Simulation summary

Calculations on K2Na2ZnAs2 (R-3m) with r2SCAN+rVV10 shifted to the HSE06 gap yield a n(E ⊥ c) at 589 nm of 2.55 and a refractive index at 589 nm for light polarized along c of 3.22. Calculations on Sr2CaN (Immm) with r2SCAN+rVV10 yield a reflectance dip wavelength of 600 nm and a dip reflectance of 18 %. Calculations on intermetallic Zr4ZnGa (P4/mcc) with DFT-r2SCAN yield an electron population outside the atomic regions per formula unit of 0.08. With r2SCAN+U, we obtain for rubidium lithium plutonium bromide (Rb3Li2PuBr9) (P-3m1) a mean atomic volume of 33.5 Å^3/atom.